compound; system; theory; remark; result
H-transfer step from adsorbed CCHCHCHCCHC to the Ru(10-11) surface, CCHCHCHCCHC* → CCHCCHCHCC* + H*; -; harmonic transition-state theory on optB88-vdW//rev-vdW-DF2; the same calculation in rev-vdW-DF2 missed its lab check on barriers; "200 °C forward rate constant, log10(k/s⁻¹) 4.7; 300 °C forward rate constant, log10(k/s⁻¹) 6.2; 400 °C forward rate constant, log10(k/s⁻¹) 7.3; base-10 logarithm of the per-site reverse rate constant in s⁻¹ at 300 °C and unit coverages 6.1"
TaCl2(ads) → TaCl(ads) + Cl(ads) on ε-TaN(10-11) (N termination); -; harmonic transition-state theory on RPBE//rev-vdW-DF2; -; "200 °C forward rate constant, log10(k/s⁻¹) 9.8; 300 °C forward rate constant, log10(k/s⁻¹) 10.3; 400 °C forward rate constant, log10(k/s⁻¹) 10.7; base-10 logarithm of the per-site reverse rate constant in s⁻¹ at 300 °C and unit coverages 7.3"
elementary step SiClF* → SiF* + Cl* on the Si-terminated (011) surface of MnP-type RhSi (axes b < a < c); -; harmonic transition-state theory on r2SCAN+rVV10//rev-vdW-DF2; the same calculation in rev-vdW-DF2 missed its lab check on barriers; "200 °C forward rate constant, log10(k/s⁻¹) 8.7; 300 °C forward rate constant, log10(k/s⁻¹) 9.4; 400 °C forward rate constant, log10(k/s⁻¹) 9.9; base-10 logarithm of the per-site reverse rate constant in s⁻¹ at 300 °C and unit coverages 9.7"
Br atom transfer from adsorbed SiBr3N(CH3)2 to the Si-terminated C54-TiSi2(111) surface, leaving SiBr2N(CH3)2*; -; harmonic transition-state theory on optB88-vdW//rev-vdW-DF2; the same calculation in rev-vdW-DF2 missed its lab check on barriers; "200 °C forward rate constant, log10(k/s⁻¹) 6.7; 300 °C forward rate constant, log10(k/s⁻¹) 7.7; 400 °C forward rate constant, log10(k/s⁻¹) 8.5; base-10 logarithm of the per-site reverse rate constant in s⁻¹ at 300 °C and unit coverages -0.7; log10 of the probability of reaction per surface impingement from the gas at 300 °C -3.5"
surface reaction NH3_ads + I_ads → NH2_ads + HI_ads on Al-terminated θ-CuAl2(001); -; harmonic transition-state theory on r2SCAN+rVV10//rev-vdW-DF2; "the same calculation in rev-vdW-DF2 missed its lab check on barriers; the barrier may be too low, as DFT didn't follow the whole path; a lower minimum lies just before the saddle"; "log10 of the forward rate constant in site⁻¹ s⁻¹ at 200 °C and unit coverages -6.3; log10 of the forward rate constant in site⁻¹ s⁻¹ at 300 °C and unit coverages -2.6; log10 of the forward rate constant in site⁻¹ s⁻¹ at 400 °C and unit coverages -0.1"
the reaction CH3* → CH2* + H* on Mo(111); -; harmonic transition-state theory on RPBE//rev-vdW-DF2; -; "200 °C forward rate constant, log10(k/s⁻¹) 6.0; 300 °C forward rate constant, log10(k/s⁻¹) 7.2; 400 °C forward rate constant, log10(k/s⁻¹) 8.0; base-10 logarithm of the per-site reverse rate constant in s⁻¹ at 300 °C and unit coverages 5.5"
AlH2(CH3O)(ads) → AlH(CH3O)(ads) + H(ads) on Al-terminated Al3Ta(110); -; harmonic transition-state theory on r2SCAN+rVV10//rev-vdW-DF2; the same calculation in rev-vdW-DF2 missed its lab check on barriers; "200 °C forward rate constant, log10(k/s⁻¹) 6.0; 300 °C forward rate constant, log10(k/s⁻¹) 7.4; 400 °C forward rate constant, log10(k/s⁻¹) 8.4; log10 of the probability of reaction per surface impingement from the gas at 300 °C 0.0"
the reaction CH3C(C)O* → CH3CO* + C* on Ir(111); -; harmonic transition-state theory on RPBE//rev-vdW-DF2; -; "200 °C forward rate constant, log10(k/s⁻¹) 1.7; 300 °C forward rate constant, log10(k/s⁻¹) 3.4; 400 °C forward rate constant, log10(k/s⁻¹) 4.6; base-10 logarithm of the per-site reverse rate constant in s⁻¹ at 300 °C and unit coverages 5.1"
decomposition of SiH3Cl* to SiH2Cl* + H* over silicon-terminated tetragonal MoSi2(112) with preadsorbed oxygen (12.1 atoms/nm²); 1.24 nm² cell; harmonic transition-state theory on RPBE//rev-vdW-DF2; "the surface itself rearranges; the layer has a lower arrangement that the search missed; may include a further rebuilding of the surface"; "200 °C forward rate constant, log10(k/s⁻¹) -1.7; 300 °C forward rate constant, log10(k/s⁻¹) 0.8; 400 °C forward rate constant, log10(k/s⁻¹) 2.5; base-10 logarithm of the per-site reverse rate constant in s⁻¹ at 300 °C and unit coverages 1.1"
the reaction SiH2CH2CHCH2* → CH2CHCH2* + SiH2* on Co/Si-terminated CoSi(100); -; harmonic transition-state theory on r2SCAN+rVV10//rev-vdW-DF2; "the same calculation in rev-vdW-DF2 missed its lab check on barriers; the slab's lower magnetic state isn't used"; "200 °C forward rate constant, log10(k/s⁻¹) 2.8; 300 °C forward rate constant, log10(k/s⁻¹) 4.5; 400 °C forward rate constant, log10(k/s⁻¹) 5.7; base-10 logarithm of the per-site reverse rate constant in s⁻¹ at 300 °C and unit coverages 6.5"
dissociation of adsorbed CHOH into adsorbed HCO and H on the Al/Ni-terminated NiAl(110) surface; -; harmonic transition-state theory on rev-vdW-DF2; this method missed its lab check on barriers; "200 °C forward rate constant, log10(k/s⁻¹) 8.4; 300 °C forward rate constant, log10(k/s⁻¹) 9.2; 400 °C forward rate constant, log10(k/s⁻¹) 9.8; base-10 logarithm of the per-site reverse rate constant in s⁻¹ at 300 °C and unit coverages 2.8"
SiF2CH3* dissociation to CH3* + SiF2* on NiSi2(111)-Si; -; harmonic transition-state theory on RPBE//rev-vdW-DF2; -; "200 °C forward rate constant, log10(k/s⁻¹) -6.4; 300 °C forward rate constant, log10(k/s⁻¹) -3.2; 400 °C forward rate constant, log10(k/s⁻¹) -1.0; base-10 logarithm of the per-site reverse rate constant in s⁻¹ at 300 °C and unit coverages -0.4"
the reaction SiHI3* → SiI3* + H* on Ru/Si-terminated CsCl-type RuSi(110); -; harmonic transition-state theory on optB88-vdW//rev-vdW-DF2; "the same calculation in rev-vdW-DF2 missed its lab check on barriers; the path may rise further; it probably has a faster way to split; only an estimate, as no saddle converged"; "200 °C forward rate constant, log10(k/s⁻¹) 10.7; 300 °C forward rate constant, log10(k/s⁻¹) 11.1; 400 °C forward rate constant, log10(k/s⁻¹) 11.4; base-10 logarithm of the per-site reverse rate constant in s⁻¹ at 300 °C and unit coverages -2.0; log10 of the probability of reaction per surface impingement from the gas at 300 °C 0.0"
reaction CH2CO* → CH2* + CO* on Ni-terminated δ-Ni2Si(100) (axes b < a < c); -; harmonic transition-state theory on r2SCAN+rVV10//rev-vdW-DF2; the same calculation in rev-vdW-DF2 missed its lab check on barriers; "200 °C forward rate constant, log10(k/s⁻¹) 11.4; 300 °C forward rate constant, log10(k/s⁻¹) 11.7; 400 °C forward rate constant, log10(k/s⁻¹) 11.9; base-10 logarithm of the per-site reverse rate constant in s⁻¹ at 300 °C and unit coverages 5.7; log10 of the probability of reaction per surface impingement from the gas at 300 °C 0.0"
the reaction CCO* → C2* + O* on Rh(111) precovered with 7.9 O per nm²; 1.01 nm² cell; harmonic transition-state theory on optB88-vdW//rev-vdW-DF2; "the same calculation in rev-vdW-DF2 missed its lab check on clean surfaces' barriers; the layer rearranges into a higher form than its reference, and a lower one may exist; the search may have missed a lower arrangement of the layer"; "200 °C forward rate constant, log10(k/s⁻¹) -26.5; 300 °C forward rate constant, log10(k/s⁻¹) -19.8; 400 °C forward rate constant, log10(k/s⁻¹) -15.1; base-10 logarithm of the per-site reverse rate constant in s⁻¹ at 300 °C and unit coverages 6.2"
reaction Sc(acac)* + H* → Sc* + Hacac* on Al/Sc-terminated Al3Sc(111); Hacac: acetylacetone (enol), acac: acetylacetonate; harmonic transition-state theory on rev-vdW-DF2; "this method missed its lab check on barriers; the saddle is only one stage's, and another may be higher; the barrier may be too low, as DFT didn't follow the whole path; DFT didn't follow the whole path"; "log10 of the forward rate constant in site⁻¹ s⁻¹ at 200 °C and unit coverages -25.7; log10 of the forward rate constant in site⁻¹ s⁻¹ at 300 °C and unit coverages -18.8; log10 of the forward rate constant in site⁻¹ s⁻¹ at 400 °C and unit coverages -14.0; base-10 logarithm of the per-site reverse rate constant in s⁻¹ at 300 °C and unit coverages 4.6"
dissociation of adsorbed CH3NH into adsorbed CH2NH and H on the Ni/Si-terminated NiSi(111) surface; -; harmonic transition-state theory on RPBE//rev-vdW-DF2; the barrier may be too low, as DFT didn't follow the whole path; "200 °C forward rate constant, log10(k/s⁻¹) 0.9; 300 °C forward rate constant, log10(k/s⁻¹) 2.8; 400 °C forward rate constant, log10(k/s⁻¹) 4.1; base-10 logarithm of the per-site reverse rate constant in s⁻¹ at 300 °C and unit coverages 2.3"
reaction chain-C6* → 2 CCC* on Si-terminated IrSi(011) (axes b < a < c); chain-C6: a chain of bare carbon atoms; harmonic transition-state theory on RPBE//rev-vdW-DF2; -; "200 °C forward rate constant, log10(k/s⁻¹) -4.9; 300 °C forward rate constant, log10(k/s⁻¹) -1.9; 400 °C forward rate constant, log10(k/s⁻¹) 0.2; base-10 logarithm of the per-site reverse rate constant in s⁻¹ at 300 °C and unit coverages 8.3"
H-transfer step from adsorbed CH3CH2OH to the Ni(111) surface, CH3CH2OH* → CH2CH2OH* + H*; -; harmonic transition-state theory on rev-vdW-DF2; this method missed its lab check on barriers; "200 °C forward rate constant, log10(k/s⁻¹) 5.1; 300 °C forward rate constant, log10(k/s⁻¹) 6.3; 400 °C forward rate constant, log10(k/s⁻¹) 7.1; base-10 logarithm of the per-site reverse rate constant in s⁻¹ at 300 °C and unit coverages 7.6; log10 of the probability of reaction per surface impingement from the gas at 300 °C -4.6"
SiHI2(ads) → SiHI(ads) + I(ads) on Si-terminated CoSi2(111); -; harmonic transition-state theory on r2SCAN+rVV10//rev-vdW-DF2; the same calculation in rev-vdW-DF2 missed its lab check on barriers; "200 °C forward rate constant, log10(k/s⁻¹) 13.0; 300 °C forward rate constant, log10(k/s⁻¹) 13.1; 400 °C forward rate constant, log10(k/s⁻¹) 13.1; base-10 logarithm of the per-site reverse rate constant in s⁻¹ at 300 °C and unit coverages 7.2"
the reaction Mo((CH3)3CNH)((CH3)3CN)(NH3)* → Mo((CH3)3CNH)((CH3)3CN)(NH2)* + H* on Mo/N-terminated β-Mo2N(001); -; harmonic transition-state theory on r2SCAN+rVV10//rev-vdW-DF2; "the same calculation in rev-vdW-DF2 missed its lab check on barriers; the program warned about an electronic state; the barrier may be too low, as DFT didn't follow the whole path"; "200 °C forward rate constant, log10(k/s⁻¹) 5.3; 300 °C forward rate constant, log10(k/s⁻¹) 6.5; 400 °C forward rate constant, log10(k/s⁻¹) 7.4; base-10 logarithm of the per-site reverse rate constant in s⁻¹ at 300 °C and unit coverages -0.1"
conversion of adsorbed CH3CHC and adsorbed oxygen into adsorbed CH2CHC and adsorbed OH on Co(0001); -; harmonic transition-state theory on r2SCAN+rVV10//rev-vdW-DF2; the same calculation in rev-vdW-DF2 missed its lab check on barriers; "log10 of the forward rate constant in site⁻¹ s⁻¹ at 200 °C and unit coverages 3.1; log10 of the forward rate constant in site⁻¹ s⁻¹ at 300 °C and unit coverages 4.8; log10 of the forward rate constant in site⁻¹ s⁻¹ at 400 °C and unit coverages 6.0; base-10 logarithm of the per-site reverse rate constant in s⁻¹ at 300 °C and unit coverages 4.6"
reaction Si2H6* → SiH3SiH2* + H* on Si-terminated ZrSi2(021) (axes c < a < b); -; harmonic transition-state theory on RPBE//rev-vdW-DF2; "a pose with a barely broken bond is lower; the reactant is unbound in this method, so this means little"; "200 °C forward rate constant, log10(k/s⁻¹) 12.1; 300 °C forward rate constant, log10(k/s⁻¹) 12.2; 400 °C forward rate constant, log10(k/s⁻¹) 12.2"
the reaction Al(CH3CH(CH2)CH3)2* + TiF4* → Al(CH3CH(CH2)CH3)2F* + TiF3* on Al-terminated Al3Ti(110); -; harmonic transition-state theory on RPBE//rev-vdW-DF2; the barrier may be too low, as DFT didn't follow the whole path; "log10 of the forward rate constant in site⁻¹ s⁻¹ at 200 °C and unit coverages -0.1; log10 of the forward rate constant in site⁻¹ s⁻¹ at 300 °C and unit coverages 2.3; log10 of the forward rate constant in site⁻¹ s⁻¹ at 400 °C and unit coverages 3.9; base-10 logarithm of the per-site reverse rate constant in s⁻¹ at 300 °C and unit coverages 7.6"